Relaxed structures from a DFT study of these cases:
- P on Si's site with added H near the interface of Si2N2O on Si(001)
- P on Si's site near the interface of Si2N2O on Si(001)

They can include metastable forms and reference structures, such as a clean host or a free molecule. Learned potentials proposed many of the starting structures, and made any amorphous part.

A periodic cell (H8N50O25PSi160, charge -1), relaxed in r2SCAN:
244
Lattice="11.5491 0 0 0 11.5491 0 -0.0578 0.2343 28.0609" pbc="T T T"
O 7.333 7.489 0.097
N 11.362 0.228 0.164
N 3.541 3.256 0.331
Si 9.526 3.937 0.746
Si 6.563 11.479 0.689
Si 1.425 0.274 0.891
Si 5.121 3.672 0.939
Si 5.867 7.615 0.869
Si 1.368 7.694 0.898
Si 9.737 0.092 1.004
Si 10.494 7.787 0.996
Si 2.131 3.962 1.149
Si 1.92 9.746 2.023
Si 5.851 1.79 2.112
Si 9.643 5.867 2.104
Si 5.967 9.628 2.093
Si 9.574 2.061 2.248
Si 5.597 5.688 2.193
Si 9.778 9.655 2.253
Si 1.718 2.027 2.41
Si 1.949 5.927 2.364
Si 7.656 5.793 3.448
Si 3.915 9.728 3.376
Si 3.847 1.895 3.495
Si 7.667 1.968 3.588
Si 11.503 5.739 3.599
Si 7.803 9.593 3.561
Si 0.119 9.706 3.614
Si 11.403 2.004 3.739
Si 3.845 5.901 3.702
Si 3.86 3.854 4.882
Si 7.695 3.914 4.898
Si 0.017 7.724 4.921
Si 7.707 7.678 4.916
Si 3.894 7.871 4.922
Si 3.858 11.562 4.891
Si 7.727 11.554 4.908
Si 11.507 3.91 5.05
Si -0.005 11.586 5.014
Si 1.955 3.867 6.28
Si 5.773 3.906 6.261
Si 9.569 3.899 6.336
Si 9.638 7.701 6.295
Si 1.953 7.753 6.277
Si 5.797 7.766 6.307
Si 1.957 11.588 6.303
Si 5.791 11.575 6.264
Si 9.606 11.556 6.336
Si 5.792 1.975 7.616
Si 1.966 5.797 7.618
Si 1.952 1.967 7.656
Si 9.61 1.961 7.667
Si 5.771 5.809 7.65
Si 9.619 5.796 7.699
Si 9.612 9.622 7.667
Si 1.93 9.663 7.658
Si 5.796 9.68 7.667
Si 0.01 1.975 8.996
Si 3.878 1.99 9
Si 7.69 1.968 9.023
Si 0.044 5.762 8.997
Si 3.851 5.784 9.02
Si 7.683 5.785 9.046
Si 7.704 9.648 9.041
Si 0.006 9.651 9.017
Si 3.862 9.667 9.022
Si 0.026 7.688 10.33
Si 0.037 3.861 10.423
Si 3.846 3.873 10.425
Si 7.697 3.858 10.446
Si 3.852 7.713 10.35
Si 7.686 7.711 10.388
Si 0.01 11.613 10.351
Si 3.868 11.627 10.354
Si 7.713 11.597 10.371
Si 1.942 0.12 11.704
Si 1.931 7.713 11.702
Si 5.748 7.653 11.728
Si 9.659 7.673 11.678
Si 5.786 11.6 11.715
Si 9.644 11.626 11.716
Si 5.751 3.842 11.813
Si 1.944 3.871 11.845
Si 9.657 3.869 11.789
Si 9.681 9.635 12.942
Si 1.901 9.709 12.942
Si 5.722 9.628 12.969
Si 1.937 5.845 13.145
Si 9.652 5.812 13.136
Si 1.942 1.925 13.248
Si 5.76 1.904 13.188
Si 9.7 1.945 13.171
Si 5.763 5.761 13.18
Si 7.712 9.534 14.165
Si 3.776 9.681 14.3
Si 0.029 9.797 14.328
Si 7.764 1.951 14.528
Si 7.72 5.72 14.513
Si 0.011 5.862 14.514
P 3.869 1.933 14.581
Si 3.849 5.804 14.562
Si 0.007 2.045 14.702
Si 7.727 11.374 15.538
Si 3.785 7.828 15.722
Si 7.659 7.754 15.685
Si 0.016 7.956 15.702
Si 3.824 11.472 15.796
Si 7.873 3.854 15.992
Si 0.327 4.062 15.984
Si 11.469 11.513 15.968
Si 3.669 4.147 16.226
Si 5.885 10.778 16.795
Si 9.58 8.213 16.92
Si 5.716 8.294 16.94
Si 1.882 7.951 17.131
Si 5.817 3.687 17.177
Si 9.373 11.127 17.172
Si 9.919 4.372 17.32
Si 1.887 11.223 17.264
O 9.21 1.031 17.987
N 1.946 9.566 18.02
N 1.702 6.475 18.143
N 9.092 9.591 18.062
Si 2.819 5.094 18.205
N 5.92 2.231 18.328
H 10.099 3.371 18.41
O 5.487 7.475 18.368
Si 9.766 6.564 18.474
N 2.103 0.776 18.636
N 6.183 4.752 18.597
Si 6.102 0.521 18.678
O 2.145 3.649 18.802
N 8.258 7.136 19.131
Si 5.467 6.141 19.295
Si 8.764 1.536 19.449
Si 6.476 3.352 19.512
Si 8.293 8.842 19.471
N 4.839 11.094 19.494
Si 1.958 2.261 19.594
N 3.851 5.65 19.596
Si 1.053 6.673 19.74
N 10.967 7.111 19.692
Si 1.608 9.507 19.706
Si 3.325 0.212 19.77
N 7.436 0.514 19.854
N 8.097 3.069 19.958
H 7.936 6.658 19.967
O 6.825 9.381 19.97
O 0.029 9.745 20.031
O 10.039 1.263 20.429
N 2.005 8.001 20.41
N 3.379 1.729 20.495
Si 10.812 8.48 20.734
Si 5.48 9.986 20.688
N 2.504 10.592 20.693
N 1.346 5.385 20.767
O 6.134 6.463 20.802
N 0.786 2.578 20.929
O 5.623 3.311 20.915
N 9.197 8.855 20.955
Si 3.058 5.5 21.076
N 4.684 8.621 21.434
Si 10.802 2.157 21.548
Si 4.208 2.779 21.472
Si 7.422 0.379 21.556
Si 8.345 3.318 21.654
O 9.96 3.558 21.756
Si 1.334 3.998 21.751
N 3.086 3.959 21.775
Si 3.031 8.149 21.807
N 5.913 11.199 21.91
H 7.631 4.488 22.143
Si 5.851 7.46 22.082
O 11.477 8.268 22.21
N 3.112 6.563 22.421
Si 2.331 10.74 22.358
N 8.596 11.018 22.368
N 7.929 1.82 22.484
Si 8.625 9.326 22.482
N 7.125 8.475 22.74
O 0.994 11.467 22.83
N 2.507 9.211 23.038
O 3.5 11.612 23.022
N 4.869 2.128 23.074
Si 5.056 0.292 23.18
N 10.672 1.488 23.178
H 5.788 2.569 23.213
Si 9.059 0.778 23.394
N 0.771 4.318 23.364
N 5.38 6.384 23.452
H 6.806 8.663 23.691
Si 11.049 8.112 23.76
Si 0.722 1.148 23.858
N 2.079 2.227 23.924
Si 3.765 5.99 23.926
O 7.927 6.091 23.867
N 10.488 6.534 23.943
N 9.682 9.168 23.921
Si 3.695 2.621 24.324
Si 11.256 5.11 24.336
N 3.45 4.34 24.439
Si 6.509 5.997 24.616
Si 1.793 3.837 24.733
Si 2.124 9.345 24.696
H 6.553 11.089 24.699
N 5.633 11.527 24.718
Si 9.178 5.974 24.836
N 0.808 8.188 24.89
H 1.625 10.663 24.934
N 8.498 11.623 24.931
N 9.843 4.382 25.006
O 6.542 4.502 25.243
N 3.208 6.843 25.324
Si 9.192 10.081 25.293
O 0.534 0.751 25.418
N 0.814 5.375 25.718
Si 1.523 6.929 25.824
O 6.422 7.164 25.755
O 3.34 9.345 25.827
N 4.114 1.997 25.885
Si 5.479 1.007 26.076
O 8.055 9.24 26.118
N 6.888 2.016 26.188
O 8.896 6.726 26.244
N 9.814 1.786 26.349
O 10.408 10.529 26.275
Si 8.283 1.037 26.42
N 1.648 3.168 26.358
Si 9.767 3.484 26.453
Si 10.99 0.51 26.553
Si 6.896 3.682 26.628
Si 7.678 7.747 26.608
Si 3.523 7.944 26.644
Si 2.954 2.362 27.14
Si 0.843 4.369 27.276
N 8.389 3.94 27.38
N 1.977 7.545 27.374
O 5.497 11.668 27.435
O 5.78 4.27 27.591
H 10.026 8.167 27.645
N 10.803 4.063 27.675
O 4.691 7.992 27.723
O 2.45 0.931 27.764
N 8.169 0.3 28.016

A periodic cell (H8N50O25PSi160, net moment 1 μB), relaxed in r2SCAN:
244
Lattice="11.5491 0 0 0 11.5491 0 -0.0578 0.2343 28.0609" pbc="T T T"
O 7.336 7.49 0.102
N 11.365 0.228 0.17
N 3.544 3.263 0.344
Si 9.528 3.938 0.743
Si 6.562 11.479 0.686
Si 1.427 0.278 0.891
Si 5.125 3.679 0.938
Si 5.868 7.618 0.865
Si 1.373 7.697 0.899
Si 9.74 0.093 1.002
Si 10.492 7.79 0.997
Si 2.126 3.966 1.148
Si 1.923 9.749 2.026
Si 5.854 1.795 2.115
Si 9.64 5.869 2.107
Si 5.972 9.628 2.096
Si 5.594 5.695 2.196
Si 9.573 2.061 2.252
Si 9.783 9.659 2.255
Si 1.716 2.031 2.414
Si 1.949 5.929 2.368
Si 3.916 9.732 3.382
Si 3.848 1.893 3.497
Si 7.656 5.793 3.455
Si 7.668 1.97 3.594
Si 11.503 5.74 3.604
Si 7.806 9.594 3.565
Si 0.122 9.711 3.616
Si 11.403 2.011 3.746
Si 3.845 5.903 3.704
Si 3.864 3.856 4.881
Si 7.697 3.915 4.903
Si 0.017 7.729 4.919
Si 7.708 7.68 4.916
Si 3.892 7.871 4.922
Si 3.858 11.565 4.894
Si 7.729 11.555 4.91
Si -0.005 11.589 5.015
Si 11.508 3.914 5.055
Si 1.959 3.867 6.279
Si 5.774 3.908 6.262
Si 9.57 3.903 6.339
Si 9.636 7.705 6.297
Si 1.952 7.755 6.279
Si 5.796 7.768 6.304
Si 1.956 11.591 6.305
Si 5.791 11.577 6.263
Si 9.608 11.559 6.338
Si 5.794 1.978 7.618
Si 1.97 5.798 7.619
Si 1.953 1.97 7.657
Si 9.609 1.964 7.669
Si 5.769 5.812 7.652
Si 9.618 5.799 7.703
Si 9.61 9.63 7.677
Si 1.928 9.664 7.663
Si 5.796 9.683 7.668
Si 0.011 1.977 8.997
Si 3.878 1.992 8.999
Si 7.69 1.973 9.025
Si 0.046 5.762 8.995
Si 3.852 5.787 9.023
Si 7.682 5.792 9.049
Si 0.005 9.653 9.021
Si 3.862 9.669 9.023
Si 7.698 9.657 9.05
Si 0.028 7.686 10.329
Si 0.008 11.614 10.349
Si 0.037 3.863 10.421
Si 3.847 3.875 10.425
Si 7.695 3.863 10.445
Si 3.852 7.716 10.353
Si 7.688 7.716 10.391
Si 3.868 11.632 10.353
Si 7.71 11.608 10.38
Si 1.94 0.12 11.701
Si 1.931 7.716 11.705
Si 5.751 7.659 11.73
Si 9.662 7.676 11.678
Si 5.779 11.607 11.726
Si 9.646 11.627 11.716
Si 5.749 3.845 11.817
Si 1.944 3.869 11.846
Si 9.656 3.873 11.787
Si 9.686 9.637 12.943
Si 1.902 9.712 12.945
Si 5.725 9.632 12.972
Si 1.93 5.848 13.148
Si 9.65 5.815 13.133
Si 5.755 1.914 13.206
Si 9.702 1.947 13.166
Si 5.766 5.765 13.178
Si 1.94 1.925 13.251
Si 7.717 9.537 14.164
Si 3.78 9.684 14.299
Si 0.031 9.801 14.331
Si 7.77 1.953 14.528
Si 7.722 5.727 14.51
Si 0.007 5.865 14.517
P 3.861 1.93 14.585
Si 3.845 5.815 14.552
Si 0.002 2.048 14.702
Si 7.732 11.374 15.54
Si 3.785 7.836 15.724
Si 7.66 7.758 15.686
Si 0.019 7.958 15.703
Si 3.825 11.469 15.799
Si 7.885 3.861 15.988
Si 0.334 4.062 15.981
Si 11.469 11.517 15.971
Si 3.706 4.178 16.24
Si 5.889 10.782 16.798
Si 9.581 8.217 16.922
Si 5.719 8.296 16.944
Si 1.883 7.951 17.136
Si 5.842 3.691 17.192
Si 9.376 11.129 17.178
Si 9.928 4.371 17.324
Si 1.888 11.222 17.269
O 9.212 1.033 17.99
N 1.944 9.565 18.02
N 1.708 6.473 18.144
N 9.095 9.592 18.063
Si 2.82 5.092 18.218
N 5.931 2.235 18.331
H 10.102 3.369 18.411
O 5.487 7.471 18.366
Si 9.771 6.567 18.475
N 2.108 0.776 18.636
N 6.197 4.754 18.605
Si 6.109 0.523 18.684
O 2.148 3.644 18.796
N 8.262 7.136 19.13
Si 5.474 6.142 19.301
Si 8.77 1.535 19.456
Si 6.485 3.353 19.523
Si 8.296 8.842 19.475
N 4.845 11.095 19.494
Si 1.962 2.26 19.598
N 3.857 5.646 19.598
Si 1.057 6.674 19.744
N 10.971 7.112 19.69
Si 1.61 9.508 19.71
Si 3.33 0.212 19.772
N 7.441 0.514 19.858
N 8.105 3.069 19.964
H 7.942 6.657 19.967
O 6.826 9.38 19.967
O 0.031 9.746 20.034
O 10.046 1.26 20.433
N 2.009 8.001 20.411
N 3.385 1.731 20.495
Si 10.814 8.481 20.737
Si 5.484 9.986 20.69
N 2.508 10.593 20.694
N 1.352 5.383 20.765
O 6.139 6.466 20.806
N 0.791 2.578 20.931
O 5.628 3.312 20.92
N 9.199 8.854 20.957
Si 3.063 5.499 21.081
N 4.687 8.622 21.436
Si 4.212 2.778 21.476
Si 7.426 0.379 21.562
Si 10.808 2.155 21.552
Si 8.354 3.318 21.662
O 9.969 3.557 21.761
Si 1.337 3.998 21.753
N 3.089 3.958 21.778
Si 3.034 8.15 21.81
N 5.917 11.2 21.912
H 7.64 4.489 22.149
Si 5.854 7.462 22.087
O 11.479 8.264 22.212
N 3.114 6.564 22.423
Si 2.334 10.741 22.359
N 8.6 11.018 22.373
N 7.934 1.82 22.489
Si 8.628 9.326 22.486
N 7.127 8.478 22.743
O 0.997 11.469 22.832
N 2.509 9.212 23.04
O 3.503 11.613 23.024
N 4.873 2.128 23.078
Si 5.058 0.292 23.182
N 10.677 1.488 23.185
H 5.793 2.567 23.216
Si 9.064 0.778 23.397
N 0.774 4.32 23.367
N 5.382 6.387 23.457
H 6.804 8.672 23.692
Si 11.051 8.111 23.762
Si 0.727 1.148 23.862
N 2.083 2.228 23.93
Si 3.767 5.992 23.929
O 7.928 6.095 23.874
N 10.49 6.533 23.947
N 9.685 9.168 23.925
Si 3.7 2.623 24.327
Si 11.257 5.109 24.337
N 3.453 4.342 24.443
Si 6.51 5.998 24.62
Si 1.797 3.837 24.732
Si 2.125 9.347 24.696
H 6.553 11.087 24.704
N 5.634 11.527 24.721
Si 9.18 5.975 24.84
N 0.809 8.19 24.893
H 1.626 10.665 24.936
N 8.502 11.623 24.936
N 9.845 4.381 25.011
O 6.545 4.502 25.246
N 3.208 6.843 25.329
Si 9.195 10.079 25.296
O 0.538 0.754 25.425
N 0.813 5.377 25.722
Si 1.522 6.931 25.825
O 6.421 7.161 25.764
O 3.339 9.347 25.831
N 4.119 2.002 25.892
Si 5.479 1.007 26.078
O 8.059 9.239 26.125
N 6.889 2.015 26.197
O 8.899 6.724 26.251
O 10.41 10.529 26.283
Si 8.284 1.036 26.422
N 9.815 1.785 26.359
N 1.655 3.173 26.363
Si 9.769 3.482 26.455
Si 10.992 0.508 26.555
Si 6.898 3.683 26.63
Si 7.68 7.746 26.61
Si 3.523 7.946 26.644
Si 2.96 2.368 27.144
Si 0.844 4.373 27.273
N 8.391 3.94 27.386
N 1.976 7.546 27.378
O 5.493 11.667 27.438
O 5.786 4.277 27.595
H 10.032 8.166 27.644
N 10.806 4.062 27.68
O 4.687 7.997 27.729
O 2.457 0.938 27.775
N 8.168 0.3 28.024

A periodic cell (H8N50O25PSi160, charge +1), relaxed in HSE06:
244
Lattice="11.5491 0 0 0 11.5491 0 -0.0578 0.2343 28.0609" pbc="T T T"
O 7.323 7.498 0.092
N 11.367 0.222 0.167
N 3.552 3.262 0.354
Si 6.571 11.492 0.69
Si 9.545 3.935 0.75
Si 1.425 0.28 0.892
Si 5.86 7.621 0.858
Si 1.37 7.692 0.895
Si 9.746 0.098 0.999
Si 5.128 3.676 0.958
Si 10.49 7.792 1.014
Si 2.134 3.965 1.149
Si 1.916 9.749 2.028
Si 5.858 1.797 2.135
Si 9.643 5.87 2.12
Si 5.97 9.636 2.093
Si 5.594 5.704 2.205
Si 9.58 2.063 2.258
Si 9.783 9.668 2.262
Si 1.717 2.034 2.416
Si 1.947 5.933 2.372
Si 3.913 9.742 3.381
Si 3.846 1.899 3.502
Si 7.656 5.805 3.464
Si 7.675 1.982 3.604
Si 11.502 5.753 3.617
Si 7.802 9.605 3.567
Si 0.121 9.721 3.622
Si 3.843 5.916 3.71
Si 11.406 2.023 3.753
Si 3.862 3.866 4.881
Si 7.698 3.928 4.911
Si 0.011 7.746 4.932
Si 7.706 7.696 4.924
Si 3.887 7.888 4.926
Si 3.854 11.574 4.897
Si 7.728 11.567 4.914
Si -0.005 0.052 5.02
Si 11.507 3.926 5.064
Si 1.954 0.057 6.308
Si 1.96 3.883 6.282
Si 5.771 3.923 6.263
Si 9.568 3.922 6.348
Si 9.628 7.733 6.314
Si 1.949 7.776 6.286
Si 5.792 7.787 6.308
Si 5.788 11.593 6.265
Si 9.605 11.578 6.342
Si 5.788 1.995 7.619
Si 1.967 5.816 7.621
Si 1.95 1.986 7.659
Si 9.604 1.982 7.675
Si 5.764 5.829 7.651
Si 9.612 5.82 7.709
Si 1.925 9.686 7.671
Si 5.792 9.705 7.674
Si 9.6 9.665 7.7
Si 0.008 1.998 8.998
Si 3.873 2.014 9.001
Si 7.681 1.996 9.03
Si 0.043 5.785 8.994
Si 3.848 5.81 9.024
Si 0.006 9.683 9.033
Si 3.86 9.697 9.029
Si 7.673 5.817 9.052
Si 7.681 9.697 9.075
Si 0.025 7.71 10.325
Si 3.852 7.742 10.349
Si 0.008 0.098 10.363
Si 3.862 0.115 10.364
Si 7.683 0.105 10.417
Si 0.026 3.884 10.415
Si 3.838 3.897 10.424
Si 7.686 3.885 10.445
Si 7.685 7.743 10.393
Si 1.945 0.152 11.72
Si 5.749 7.702 11.726
Si 9.661 7.695 11.675
Si 1.931 7.751 11.694
Si 9.641 11.643 11.721
Si 5.74 0.116 11.78
Si 1.932 3.899 11.84
Si 5.737 3.885 11.819
Si 9.647 3.89 11.782
Si 1.899 9.736 12.949
Si 9.685 9.652 12.943
Si 5.721 9.666 12.984
Si 9.642 5.83 13.121
Si 1.912 5.883 13.128
Si 9.684 1.965 13.161
Si 5.774 5.807 13.162
Si 1.902 1.973 13.272
Si 5.731 2.002 13.275
Si 7.717 9.558 14.161
Si 3.776 9.717 14.301
Si 0.028 9.811 14.332
Si 7.772 1.974 14.543
Si 7.722 5.752 14.502
Si 0.002 5.889 14.5
Si 3.837 5.856 14.507
Si -0.031 2.044 14.708
P 3.789 2.006 14.694
Si 7.727 11.386 15.544
Si 7.663 7.78 15.678
Si 3.78 7.859 15.729
Si 0.016 7.966 15.7
Si 0.362 4.068 15.94
Si 3.807 11.476 15.852
Si 7.934 3.887 15.974
Si 11.459 11.513 15.978
Si 3.757 4.165 16.165
Si 5.891 10.775 16.806
Si 9.578 8.23 16.92
Si 5.723 8.293 16.938
Si 1.877 7.932 17.135
Si 5.903 3.652 17.187
Si 9.368 11.131 17.184
Si 9.972 4.385 17.326
Si 1.867 11.197 17.296
O 9.211 1.028 17.999
N 1.933 9.539 18.023
N 1.711 6.429 18.117
N 9.097 9.594 18.058
Si 2.791 5.026 18.212
N 5.95 2.215 18.316
O 5.489 7.429 18.333
H 10.114 3.374 18.404
Si 9.785 6.577 18.464
N 6.194 4.724 18.589
Si 6.117 0.503 18.695
N 2.096 0.74 18.658
O 2.134 3.58 18.753
N 8.273 7.132 19.117
Si 5.47 6.114 19.283
Si 8.769 1.521 19.467
Si 6.485 3.328 19.525
Si 8.305 8.837 19.472
N 4.852 11.083 19.497
Si 1.951 2.224 19.618
N 3.852 5.596 19.555
Si 1.067 6.648 19.728
N 10.987 7.104 19.67
Si 1.617 9.482 19.716
Si 3.333 0.183 19.781
N 7.439 0.504 19.865
H 7.943 6.651 19.946
N 8.108 3.058 19.96
O 6.833 9.374 19.952
O 0.045 9.726 20.046
O 10.046 1.249 20.433
N 2.021 7.968 20.393
N 3.38 1.705 20.497
N 1.362 5.349 20.736
Si 10.823 8.46 20.736
Si 5.497 9.974 20.696
N 2.529 10.553 20.701
O 6.122 6.44 20.785
N 0.788 2.563 20.933
O 5.621 3.279 20.909
N 9.209 8.843 20.948
Si 3.067 5.475 21.055
N 4.697 8.605 21.424
Si 4.208 2.752 21.48
Si 7.429 0.364 21.569
Si 10.806 2.137 21.559
Si 8.357 3.297 21.662
O 9.969 3.538 21.758
N 3.09 3.939 21.762
Si 1.341 3.981 21.758
Si 3.047 8.132 21.793
N 5.918 11.188 21.916
H 7.637 4.466 22.148
Si 5.853 7.438 22.076
O 11.474 8.225 22.209
N 3.142 6.541 22.39
Si 2.344 10.715 22.368
N 8.599 11 22.374
N 7.943 1.8 22.484
Si 8.632 9.308 22.481
N 7.131 8.455 22.72
O 1.015 11.466 22.82
N 2.511 9.179 23.03
O 3.512 11.581 23.039
N 4.866 2.112 23.075
Si 5.063 0.28 23.192
N 10.683 1.465 23.181
H 5.783 2.551 23.212
Si 9.071 0.76 23.396
N 0.774 4.316 23.363
N 5.387 6.376 23.452
H 6.8 8.656 23.662
Si 11.047 8.094 23.762
Si 0.735 1.133 23.86
N 2.08 2.226 23.926
Si 3.771 5.979 23.916
O 7.931 6.073 23.876
N 9.687 9.159 23.917
N 10.485 6.521 23.963
Si 3.696 2.614 24.329
Si 11.255 5.098 24.341
N 3.452 4.333 24.426
Si 6.514 6.001 24.625
Si 1.799 3.837 24.733
Si 2.126 9.316 24.688
H 6.59 11.13 24.702
N 5.657 11.539 24.725
Si 9.175 5.96 24.852
N 0.806 8.171 24.887
H 1.624 10.64 24.903
N 8.508 11.62 24.935
N 9.85 4.373 25.022
O 6.548 4.519 25.279
N 3.202 6.837 25.312
Si 9.2 10.075 25.291
O 0.545 0.733 25.418
N 0.825 5.355 25.715
O 6.423 7.181 25.745
Si 1.521 6.917 25.817
O 3.331 9.331 25.826
N 4.125 2.005 25.893
Si 5.492 1.019 26.081
O 8.073 9.235 26.119
N 6.904 2.021 26.197
O 8.884 6.714 26.255
O 10.412 10.524 26.276
Si 8.295 1.036 26.425
N 9.827 1.778 26.356
N 1.669 3.168 26.361
Si 9.781 3.474 26.466
Si 10.998 0.499 26.55
Si 6.913 3.684 26.647
Si 7.677 7.75 26.605
Si 3.516 7.932 26.638
Si 2.969 2.368 27.151
Si 0.855 4.362 27.271
N 8.409 3.93 27.4
N 1.97 7.53 27.372
O 5.502 11.691 27.446
O 5.812 4.262 27.629
N 10.819 4.055 27.686
O 4.674 7.977 27.728
H 10.018 8.154 27.665
O 2.46 0.944 27.785
N 8.175 0.309 28.028

A periodic cell (H8N50O25PSi160, charge +2, net moment 1 μB), relaxed in HSE06:
244
Lattice="11.5491 0 0 0 11.5491 0 -0.0578 0.2343 28.0609" pbc="T T T"
O 7.321 7.49 0.093
N 11.365 0.221 0.169
N 3.551 3.262 0.353
Si 9.543 3.936 0.746
Si 6.571 11.492 0.694
Si 1.425 0.279 0.894
Si 5.857 7.619 0.856
Si 1.37 7.692 0.89
Si 9.745 0.099 1.002
Si 5.127 3.677 0.958
Si 10.489 7.794 1.01
Si 2.133 3.966 1.148
Si 1.917 9.748 2.025
Si 5.858 1.799 2.135
Si 9.642 5.873 2.117
Si 5.969 9.634 2.092
Si 5.592 5.705 2.205
Si 9.579 2.066 2.257
Si 9.784 9.669 2.263
Si 1.716 2.036 2.415
Si 1.946 5.936 2.369
Si 3.913 9.746 3.377
Si 3.846 1.904 3.5
Si 7.656 5.811 3.463
Si 7.675 1.988 3.603
Si 11.501 5.759 3.615
Si 7.802 9.608 3.566
Si 0.122 9.724 3.62
Si 3.841 5.922 3.708
Si 11.405 2.029 3.751
Si 3.861 3.872 4.878
Si 7.698 3.935 4.909
Si 7.706 7.702 4.925
Si 0.011 7.752 4.931
Si 3.887 7.894 4.923
Si 3.854 11.579 4.893
Si 7.728 11.571 4.912
Si -0.004 0.058 5.015
Si 11.508 3.933 5.061
Si 1.955 0.066 6.304
Si 5.787 0.053 6.26
Si 1.96 3.892 6.278
Si 5.769 3.932 6.259
Si 9.569 3.93 6.345
Si 9.629 7.743 6.315
Si 1.95 7.785 6.284
Si 5.791 7.797 6.307
Si 9.608 11.585 6.338
Si 5.787 2.004 7.615
Si 1.969 5.824 7.616
Si 5.763 5.838 7.647
Si 1.95 1.995 7.653
Si 9.606 1.989 7.67
Si 9.614 5.829 7.706
Si 1.926 9.697 7.667
Si 5.789 9.717 7.671
Si 9.605 9.677 7.701
Si 0.01 2.007 8.993
Si 3.872 2.025 8.997
Si 7.681 2.007 9.021
Si 0.046 5.798 8.989
Si 3.848 5.822 9.021
Si 7.674 5.829 9.045
Si 0.013 9.695 9.035
Si 3.857 9.711 9.029
Si 7.679 9.716 9.068
Si 0.032 7.72 10.324
Si 3.852 7.753 10.346
Si 0.013 0.113 10.365
Si 3.859 0.131 10.366
Si 7.676 0.124 10.416
Si 0.028 3.895 10.407
Si 3.841 3.907 10.419
Si 7.688 3.895 10.435
Si 7.685 7.76 10.376
Si 9.64 0.1 11.709
Si 1.948 0.168 11.733
Si 5.754 7.727 11.712
Si 9.658 7.718 11.658
Si 1.936 7.764 11.699
Si 5.732 0.136 11.786
Si 1.932 3.912 11.833
Si 5.741 3.903 11.81
Si 9.65 3.902 11.772
Si 9.682 9.664 12.94
Si 1.902 9.749 12.956
Si 5.725 9.682 12.982
Si 9.672 1.973 13.141
Si 5.791 5.831 13.136
Si 1.933 5.886 13.129
Si 9.627 5.85 13.096
Si 1.906 2.004 13.284
Si 5.737 2.033 13.281
Si 7.717 9.569 14.16
Si 3.783 9.735 14.3
Si 0.024 9.823 14.326
Si 7.777 1.969 14.546
Si 7.723 5.774 14.496
Si 3.87 5.87 14.493
Si -0.004 5.967 14.461
P 3.791 2.035 14.739
Si 11.508 1.995 14.695
Si 7.726 11.387 15.552
Si 7.657 7.793 15.679
Si 3.785 7.87 15.728
Si 0.007 7.994 15.717
Si -0.006 4.092 15.831
Si 3.811 11.479 15.879
Si 7.915 3.892 15.951
Si 11.452 11.497 15.997
Si 3.895 4.144 16.127
Si 5.896 10.778 16.822
Si 9.565 8.236 16.93
Si 5.721 8.297 16.948
Si 1.882 7.922 17.129
Si 5.958 3.654 17.214
Si 9.359 11.136 17.197
Si 1.865 11.182 17.304
Si 9.831 4.404 17.398
O 9.206 1.032 18.009
N 1.935 9.524 18.018
N 1.708 6.399 18.091
N 9.091 9.598 18.064
Si 2.767 4.982 18.205
N 5.963 2.22 18.321
O 5.478 7.414 18.327
H 10.107 3.351 18.4
Si 9.761 6.595 18.488
N 6.23 4.724 18.602
Si 6.118 0.502 18.71
N 2.082 0.722 18.661
O 2.083 3.541 18.688
N 8.254 7.147 19.131
Si 5.471 6.103 19.282
Si 8.769 1.513 19.485
Si 6.495 3.324 19.547
N 3.853 5.546 19.517
Si 8.3 8.851 19.487
N 4.85 11.083 19.5
Si 1.933 2.208 19.614
Si 1.066 6.633 19.716
N 10.984 7.092 19.669
Si 1.619 9.47 19.714
Si 3.328 0.175 19.784
N 7.436 0.502 19.876
N 8.115 3.052 19.975
H 7.921 6.669 19.962
O 6.826 9.379 19.955
O 0.046 9.709 20.035
O 10.051 1.237 20.439
N 2.025 7.949 20.375
N 3.377 1.707 20.477
N 1.369 5.324 20.706
Si 10.823 8.454 20.742
Si 5.491 9.974 20.707
N 2.527 10.54 20.699
O 6.099 6.43 20.785
N 0.784 2.554 20.929
O 5.617 3.272 20.915
Si 3.071 5.456 21.036
N 9.212 8.847 20.952
N 4.694 8.601 21.42
Si 4.204 2.738 21.484
Si 7.425 0.36 21.584
Si 10.807 2.125 21.569
Si 8.363 3.293 21.68
O 9.975 3.53 21.763
N 3.087 3.928 21.751
Si 1.34 3.971 21.757
Si 3.046 8.12 21.786
N 5.914 11.185 21.922
Si 5.847 7.433 22.081
H 7.641 4.464 22.156
O 11.476 8.214 22.208
N 3.15 6.524 22.367
Si 2.337 10.701 22.369
N 8.598 10.995 22.38
N 7.944 1.796 22.493
Si 8.631 9.304 22.489
N 7.13 8.447 22.717
O 1.01 11.46 22.814
N 2.503 9.162 23.022
O 3.507 11.57 23.031
N 4.859 2.101 23.076
Si 5.055 0.27 23.202
N 10.683 1.457 23.187
H 5.776 2.541 23.214
Si 9.071 0.752 23.408
N 0.774 4.316 23.355
N 5.385 6.372 23.453
H 6.817 8.622 23.672
Si 11.043 8.086 23.764
Si 0.736 1.123 23.866
N 2.075 2.222 23.922
Si 3.769 5.97 23.909
O 7.926 6.067 23.875
N 9.687 9.153 23.918
N 10.479 6.514 23.957
Si 3.691 2.608 24.333
Si 11.25 5.091 24.335
N 3.449 4.328 24.417
Si 6.511 5.994 24.628
Si 1.795 3.836 24.733
Si 2.124 9.304 24.685
H 6.571 11.103 24.714
N 5.647 11.531 24.733
Si 9.171 5.952 24.851
N 0.802 8.164 24.886
H 1.628 10.632 24.887
N 8.506 11.612 24.94
N 9.847 4.365 25.017
O 6.541 4.511 25.277
N 3.198 6.834 25.3
Si 9.201 10.068 25.297
O 0.55 0.722 25.422
N 0.825 5.345 25.705
O 6.421 7.178 25.744
Si 1.519 6.909 25.814
O 3.33 9.324 25.819
N 4.123 2.002 25.894
Si 5.49 1.016 26.087
O 8.073 9.227 26.121
N 6.902 2.016 26.197
O 8.883 6.706 26.254
O 10.414 10.518 26.278
Si 8.294 1.032 26.429
N 9.828 1.772 26.352
N 1.669 3.164 26.359
Si 9.78 3.468 26.463
Si 10.999 0.493 26.553
Si 6.911 3.679 26.647
Si 7.676 7.742 26.607
Si 3.516 7.926 26.633
Si 2.968 2.366 27.154
Si 0.854 4.357 27.27
N 8.409 3.925 27.397
N 1.971 7.521 27.367
O 5.5 11.689 27.452
O 5.812 4.262 27.63
N 10.818 4.053 27.682
O 4.673 7.973 27.723
H 10.013 8.156 27.662
O 2.459 0.943 27.788
N 8.175 0.308 28.032
